- NiSi₂ in No. 225, N bound to the Si vacancy, N with 3 Si and 1 Ni neighbors: RPBE on rescaled r²SCAN geometries (remark: not checked against measurements) binding energy of interstitial N to the vacancy (positive if they attract, without zero-point energy) 0.25 eV, binding energy of interstitial N to the vacancy (positive if they attract, with zero-point energy from r2SCAN) 0.25 eV